Computed values

| compound | symmetry | system | theory | remark | formation energy [eV] |
|---|---|---|---|---|---|
| monoclinic OsLiCl6 | C2/m, #12 | Li_Os^0, 32-atom cell, chemical potentials of the pure elements | r2SCAN | doubtful: it includes the strain energy of another functional's geometry | 2.54 |
| Ba3YSb2O9 | P-3m1 | neutral Ba vacancy (site 1 of 2), 30-atom cell, from the pure elements | HSE06 | doubtful: it includes the strain energy of another functional's geometry | 4.58 |
| tetragonal InPt9Ti2 | P4/mmm, #123 | V_Pt^0 (site 3 of 4), 24-atom cell, chemical potentials of the pure elements | r2SCAN+SOC | - | 2.13 |
| tetragonal Ir2LaGeP | P4/nmm, #129 | V_P^0, 30-atom cell, chemical potentials of the pure elements | r2SCAN | - | 3.11 |
| hexagonal ZnPtBa | P63/mmc, #194 | V_Pt^0, 24-atom cell, chemical potentials of the pure elements | PET-OMAD-S (machine-learned potential) | - | 1.74 |
| orthorhombic ZnCd4Mg3O8 | Pmm2, #25 | V_Cd^0 (site 2 of 3), 32-atom cell, chemical potentials of the pure elements | N12 | doubtful: it includes the strain energy of another functional's geometry | 3.42 |
| YSiO | R-3m | neutral N interstitial, 24-atom cell, from the pure elements | WC | doubtful: it includes the strain energy of another functional's geometry | 0.59 |
| In2NP | P3m1 | neutral N vacancy (site 3 of 3), 36-atom cell, from the pure elements | r2SCAN | - | 0.69 |
| scheelite VScO4 | - | Vac_V^0, 24-atom cell, chemical potentials of the pure elements | optB88-vdW | doubtful: it includes the strain energy of another functional's geometry | 15.31 |
| Ti5In2Sb | I4/mmm | neutral Sb interstitial, 32-atom cell, from the pure elements | GAM | doubtful: it includes the strain energy of another functional's geometry | 4.96 |
| hexagonal NiY2Ge3 | P6/mmm, #191 | V_Ni^0, 24-atom cell, chemical potentials of the pure elements | r2SCAN | - | 0.89 |
| tetragonal Ga3MgBa | I-4m2, #119 | B_i^0, 25-atom cell, chemical potentials of the pure elements | r2SCAN | - | 2.03 |
| InAl3P2As2 | Amm2 | neutral As vacancy (next to 2 Al and 2 In), 32-atom cell, from the pure elements | PBEsol | - | 2.50 |
| tetragonal Pd4RuSc5 | P4/mmm, #123 | V_Pd^0 (site 2 of 2), 40-atom cell, chemical potentials of the pure elements | PBEsol | - | 2.34 |
| Ta9VGe6 | Amm2 | neutral Ta-on-Ge antisite (site 1 of 4), 32-atom cell, from the pure elements | r2SCAN | - | 2.27 |
| orthorhombic Nb2HfB4 | Immm, #71 | V_B^0 (3-fold site), 35-atom cell, chemical potentials of the pure elements | r2SCAN | - | 2.76 |